Computed values

Mg-Pt-Sn compound Mg2PtSn (space group #194), (11-20)-oriented surface, 11.5-Å-thick slab; r2SCAN; mean nearest-neighbor separation: 2.685 Å; film thickness (nucleus to nucleus): 9.623 Å; smallest interatomic separation: 2.573 Å
Pt2Au13 (space group P-1); HISS; near-Fermi-level density of states (DOS, window half-width ≈ 0.4 eV): 0.224 states/eV per atom